Crystal & Space group & Case & Method & Remark & Result & expt. \\
\hline
magnesium zinc oxide MgZn$_{3}$O$_{4}$ & No. 38 & - & DFT (PBE) & - & volume 12.8 Å³ per atom & - \\
palladium ruthenium platinum silicide Pd$_{3}$Ru$_{2}$PtSi$_{3}$ & No. 38 & - & LAK & - & density of states within about 0.4 eV of the Fermi level 0.541 states/eV per atom & - \\
SnSi$_{2}$N$_{4}$ & No. 11 & - & DFT (r2SCAN) & - & lattice constant a 7.962 Å; lattice constant b 3.054 Å; lattice constant c 8.095 Å; density 4.457 g/cm³; mean distance to the nearest neighbour 1.767 Å; β of the conventional cell 119.0 ° & - \\
WMo$_{4}$ intermetallic & No. 12 & - & MACE-MPA-0 (machine-learned potential) & - & formation energy 0.00 eV per atom & - \\
Ca6Ge2SO & Fm-3m & - & SevenNet-0 (machine-learned potential) & - & volume 24.8 Å³ per atom & - \\
rock-salt TiC & Fm-3m & (110) surface, 9.2 Å film & MACE-MPA-0 (machine-learned potential) & - & surface energy 3.44 J/m² & TiC (Fm-3m): mean surface energy 1.19 J/m² (face) \\
CsKClI & No. 123 & - & DFT (r2SCAN) & - & volume 47.3 Å³ per atom & - \\
GeSiO$_{4}$ & No. 109 & (110) surface, 4.3-Å-thick slab & RPBE & - & ionization energy 8.44 eV & - \\
titanium cobalt aluminum nitride Ti$_{4}$CoAlN$_{2}$ & No. 187 & (11$\bar{2}$0) surface, 7.3-Å-thick slab & DFT (PBEsol) & - & density of states within about 0.2 eV of the Fermi level 0.766 states/eV per atom & - \\
Bi$_{5}$SbSeTe$_{8}$ & - & neutral Se-on-Te antisite (Se$_\text{Te}$) (site 2 of 8) in a sheet, calculated in a cell of 30 atoms & DFT (PBEsol) & doubtful: the reference from which the result counts may be unsound & electron affinity 4.69 eV & - \\
palladium nickel silicide PdNiSi & No. 8 & As on the Si site (As$_\text{Si}$) (next to 4 Ni and 5 Pd), substituted fraction x = 1/9 & DFT (PBE) & - & density of states within about 0.4 eV of the Fermi level 0.227 states/eV per atom & - \\
anatase-type SnO$_{2}$ & - & (110) surface, 7.1-Å-thick slab & DFT (PBE) & - & ionization energy 6.52 eV & SnO2 (P42/mnm): ionisation energy 8.6 eV \\